DFT results

We ran r2SCAN+rVV10 on the (120) surface of Mg4CdS5 (I-4) and found that its VBM depth below vacuum is 6.58 eV.
We ran r2SCAN on Sr2IrTaO6(101) surface (P21/c, No. 14) and found that its VBM depth below vacuum is 3.64 eV.